When orthorhombic Rh3Ga (Pmmn) is calculated with SOGGA, the density of states within about 0.2 eV of the Fermi level is 0.938 states/eV per atom. When orthorhombic Pd8Zn3P2(010) (Cmmm) (12.7 Å slab) is calculated with BEEF-vdW, the density of states within about 0.2 eV of the Fermi level is 0.249 states/eV per atom. We ran mBEEF on Co3Ni (Pm-3m) and found that its density of states within about 0.2 eV of the Fermi level is 0.687 states/eV per atom, its spin polarisation near the Fermi level is -64.71 % and its largest spin moment on one atom is 1.885 μB. We ran r2SCAN+SOC on trigonal Rh2Pt(0001) (P-3m1) (6.6 Å slab) and found that its density of states within about 0.2 eV of the Fermi level is 1.799 states/eV per atom. When orthorhombic ScZr2In3(100) (Cmmm) (6.6 Å slab) is calculated with HSE06 hybrid DFT, the density of states within about 0.2 eV of the Fermi level is 0.859 states/eV per atom. We ran GAM on orthorhombic ScCuB (Cmcm) and found that its density of states within about 0.2 eV of the Fermi level is 0.439 states/eV per atom. When orthorhombic Nb5Ru6Pt(001) (Immm) (6.3 Å slab) is calculated with HSE06 hybrid DFT, the density of states within about 0.2 eV of the Fermi level is 0.629 states/eV per atom. We ran r2SCAN+SOC on monoclinic Zr2Ta2WC5 (C2/m) and found that its density of states within about 0.2 eV of the Fermi level is 0.322 states/eV per atom. We ran TASK on NbAu2 (P6/mmm) and found that its density of states within about 0.2 eV of the Fermi level is 0.258 states/eV per atom and its mean Fermi velocity is 7.073 10⁵ m/s. When a (11-20) film of Pt7Ni2 (about 7 Å thick ({211} on the underlying cubic axes)) is calculated with DFT (PBEsol), the density of states within about 0.2 eV of the Fermi level is 1.768 states/eV per atom, the spin polarisation near the Fermi level is -31.23 % and the largest spin moment on one atom is 0.864 μB. We ran DFT-LDA on tetragonal Y4CS3(100) (I4/mmm) (13.4 Å slab) and found that its density of states within about 0.2 eV of the Fermi level is 0.364 states/eV per atom. When monoclinic Ba3Cu2Si4(110) (C2/m) (7.7 Å slab) is calculated with r2SCAN meta-GGA, the density of states within about 0.2 eV of the Fermi level is 0.532 states/eV per atom. We ran HSE06 hybrid DFT on tetragonal Co2AgCu(100) (I4/mmm) (7.1 Å slab) and found that its density of states within about 0.2 eV of the Fermi level is 0.328 states/eV per atom and its spin polarisation near the Fermi level is -31.05 %. We ran r2SCAN+rVV10 on a 2D form of monoclinic Zr2VTe6 (C2/m) (2 monolayers) and found that its density of states within about 0.2 eV of the Fermi level is 0.388 states/eV per atom, its spin polarisation near the Fermi level is 55.51 % and its largest spin moment on one atom is 1.910 μB. When tetragonal Ta2W (I4/mmm) is calculated with r2SCAN meta-GGA, the density of states within about 0.2 eV of the Fermi level is 0.887 states/eV per atom and the mean Fermi velocity is 5.476 10⁵ m/s. When Mg2Rh (Cmcm) is calculated with DFT-LDA, the density of states within about 0.2 eV of the Fermi level is 0.286 states/eV per atom. We ran HSE06 hybrid DFT on a (001) surface slab of AuBi (~12 Å thick) and found that its density of states within about 0.2 eV of the Fermi level is 0.403 states/eV per atom. When a (110) film of SnAs (about 12 Å thick) is calculated with DFT (PBEsol), the density of states within about 0.2 eV of the Fermi level is 0.439 states/eV per atom. We ran AM05 on the (101) surface of Ti3Mo2Zn (P4/mmm) (6.0 Å film) (remark: doubtful: the average over energy may be far from the value at the Fermi level itself, and can even change the other way) and found that its density of states within about 0.2 eV of the Fermi level is 1.150 states/eV per atom. We ran r2SCAN+SOC on tetragonal SrRhGa3(100) (I4mm) (8.7 Å slab) and found that its density of states within about 0.2 eV of the Fermi level is 0.587 states/eV per atom. When trigonal Sc2AuGa3(11-20) (P3m1) (10.8 Å slab) is calculated with AM05, the density of states within about 0.2 eV of the Fermi level is 0.581 states/eV per atom. We ran r2SCAN meta-GGA on a (0001) surface slab of La2Pd6P (~11 Å thick, indexed on the ordered crystal's axes, outermost Pd replaced by Cu) and found that its density of states within about 0.2 eV of the Fermi level is 0.480 states/eV per atom. We ran r2SCAN meta-GGA on the (001) surface of Pd2AsSe (P21/c) (11.4 Å film) and found that its density of states within about 0.2 eV of the Fermi level is 0.444 states/eV per atom. When tetragonal HfTaAu(100) (P4/nmm) (6.9 Å slab) is calculated with DFT (PBEsol), the density of states within about 0.2 eV of the Fermi level is 1.075 states/eV per atom. We ran PBEsol+SOC on cubic CrRh3 (Pm-3m) and found that its density of states within about 0.2 eV of the Fermi level is 0.986 states/eV per atom, its largest spin moment on one atom is 1.820 μB and its largest orbital moment on one atom, in size is 0.023 μB. When L12 Ni3Fe (Pm-3m) is calculated with DFT-LDA, the density of states within about 0.2 eV of the Fermi level is 0.769 states/eV per atom, the mean Fermi velocity is 2.854 10⁵ m/s, the spin polarisation near the Fermi level is -58.45 % and the largest spin moment on one atom is 2.837 μB. In the lab, Ni3Fe (Pm-3m) shows an ordered moment of 3.1 μB (single crystal, for Fe, 300 K, atomically ordered, neutron scattering). We ran PBEsol+SOC on cubic MnAu2Ga(110) (Fm-3m) (4.5 Å slab) and found that its density of states within about 0.2 eV of the Fermi level is 0.474 states/eV per atom, its largest spin moment on one atom is 4.066 μB and its largest orbital moment on one atom, in size is 0.018 μB. We ran r2SCAN+SOC on the (110) surface of YRhGe (Pnma) (9.1 Å film) (remark: doubtful: the cells may differ in a second way, such as a distortion that only some of them made, so their differences needn't come from the stated change) and found that its density of states within about 0.2 eV of the Fermi level is 0.675 states/eV per atom. We ran MS1 on a (100) film of ScHfIr2 (about 9 Å thick ({110} on the underlying cubic axes), with Pt for the outermost Ir) and found that its density of states within about 0.2 eV of the Fermi level is 0.503 states/eV per atom. We ran OFR2 on Sc3HfC2Sb2 (P3m1) and found that its density of states within about 0.2 eV of the Fermi level is 0.479 states/eV per atom. When a (10-10) surface slab of Zr8NO2 (~12 Å thick, indexed on the ordered crystal's axes, outermost O replaced by S) is calculated with HSE06 hybrid DFT, the density of states within about 0.2 eV of the Fermi level is 0.587 states/eV per atom. We ran MS-PBEl on tetragonal Ba2O(100) (P4/nmm) (12.6 Å slab) and found that its density of states within about 0.2 eV of the Fermi level is 0.853 states/eV per atom.